First-principles data

[GGA-PBEsol] alpha-cristobalite SiO₂ (101) surface carrying 4.9 × 10¹⁴ single silanols/cm², band of the antisymmetric Si-O stretch of O bonded to La and two Si (one mode per cell) at the reacting site after the step La-O-H* + Hf(NMe2)4 → La-O-Hf(NMe2)3* + HNMe2 (earlier: LaCp3 binds at O-H and loses Cp as CpH, then H2O replaces the grafted group's Cp with OH, releasing CpH (twice)), supercell cross-section 1.6 nm² (remark: not checked against measurements; another conformer than in r2SCAN+rVV10; other bonds also changed, which the equation doesn't show; the product may have lower forms; rough, from few k-points): I_IR per cell (in-plane, x + y) = 300 km/mol